First-principles data

| Compound | Case | Theory | Remark | Result |
|---|---|---|---|---|
| substitutional N at the O site in amorphous InGaZnO₄ quenched at 270 K/ps | charge +1, as N bonded to an O, with O bonded to Zn at 2.08 Å, In at 2.24 Å, and N bonded to Ga at 1.91 Å, Zn at 2.09 Å, In at 2.23 Å | DFT-r2SCAN | a learned potential made the glass | O-N bond length 1.521 Å; highest harmonic wavenumber of the defect's atoms, with the host held 765 cm-1; Bader charge of that O -0.84 e; Bader charge of that N -0.93 e |
| amorphous SiO₂ with 4.1×10¹⁴ OH/cm² | HfI4 adsorbed on a full inhibitor layer of bis(dimethylamino)dimethylsilane (bound by SiMe2(NMe2)2 + H* → SiC4H12N* + C2H7N; 2.1 per nm²), surface cell area 1.45 nm² | optB88-vdW//r²SCAN+rVV10 | not checked against measurements; one patch of a glass that a learned potential made; the slab has a lower form | molecular adsorption energy (negative if bound) -0.58 eV |